Calculated properties

We ran r2SCAN meta-GGA on Ba2LaTaO6 (space group R-3) (-1% biaxial strain in the (0001) plane) and found that its ΔE vs. the undeformed cell is 2.237 meV atom⁻¹ and its average in-plane stress (σxx + σyy)/2 (tensile > 0) is -2.203 GPa.

When ordered AlP0.4As0.6 (space group I-4m2, No. 119) is calculated with r2SCAN meta-GGA, the compression modulus is 82 GPa.

When ordered HfSiTe0.5Se0.5 (space group P4mm, No. 99) is calculated with GGA-PBEsol, the stiffness matrix element C33 is 70.56 GPa, the stiffness matrix element C44 is 68.40 GPa, the VRH Poisson's ratio is 0.190, the polycrystalline longitudinal elastic wave velocity vl is 4.338 km s⁻¹, the shear sound speed (polycrystalline) is 2.683 km s⁻¹ and the θD^el is 328.4 K.

When BeZn2Se2Te (space group P3m1, No. 156) is calculated with GGA-PBEsol, the volume per atom is 22 Å3/atom.